formula  space group  system  expt.  theory  result
hafnium diantimonide  P4/nmm  -  -  vdW-DF-cx  ρ 9.86 g/cm3; decomposition energy ΔE_d (compound minus competing phases) 70 meV per atom; DOS at E_F 0.40 per eV per atom
zinc hexafluorostannate  R-3  -  -  r2SCAN+U  ρ 4.66 g/cm3; decomposition energy ΔE_d (compound minus competing phases) -78 meV per atom
Mg3Rh3Sn  R3m  -  -  DFT-r2SCAN  ρ 6.90 g/cm3; decomposition energy ΔE_d (compound minus competing phases) 123 meV per atom; cohesive energy (E_coh) 3.98 eV atom⁻¹; DOS at E_F 0.46 per eV per atom
Zr3Ni3Sb4  I-43d  -  -  r2SCAN+rVV10  ρ 8.36 g/cm3; decomposition energy ΔE_d (compound minus competing phases) -5 meV per atom; cohesive energy (E_coh) 5.12 eV atom⁻¹
Sr3Ta6Si4O26  P-62m  -  -  DFT-r2SCAN  ρ 5.91 g/cm3; decomposition energy ΔE_d (compound minus competing phases) 5 meV per atom; cohesive energy (E_coh) 6.94 eV atom⁻¹
Ag7Al3  Amm2  -  -  DFT-r2SCAN  ρ 8.39 g/cm3; decomposition energy ΔE_d (compound minus competing phases) 17 meV per atom; cohesive energy (E_coh) 3.13 eV atom⁻¹; DOS at E_F 0.272 per eV per atom
V7Co6  R-3m  -  -  DFT-r2SCAN  ρ 7.74 g/cm3; decomposition energy ΔE_d (compound minus competing phases) 73 meV per atom; cohesive energy (E_coh) 4.78 eV atom⁻¹; DOS at E_F 0.99 per eV per atom
Zr3RuO  Pnma  non-spin-polarized  -  DFT-r2SCAN  ρ 7.73 g/cm3; cohesive energy (E_coh) 6.67 eV atom⁻¹; DOS at E_F 0.51 per eV per atom
VP2O7  P2_1  -  -  r2SCAN+U  ρ 2.97 g/cm3; decomposition energy ΔE_d (compound minus competing phases) -10 meV per atom
Ba3Zn2Ge2  Immm  -  -  DFT-r2SCAN  ρ 5.27 g/cm3; cohesive energy (E_coh) 2.94 eV atom⁻¹; DOS at E_F 0.421 per eV per atom
zinc-blende aluminium phosphide  F-43m  -  density 2.42 g/cm³ (zincblende, 298 K)  vdW-DF3-opt2  ρ 2.33 g/cm3; decomposition energy ΔE_d (compound minus competing phases) -487 meV per atom
CaCu4As3  P4/mmm  -  -  DFT-r2SCAN  ρ 6.46 g/cm3; decomposition energy ΔE_d (compound minus competing phases) 18 meV per atom; cohesive energy (E_coh) 3.64 eV atom⁻¹; DOS at E_F 0.26 per eV per atom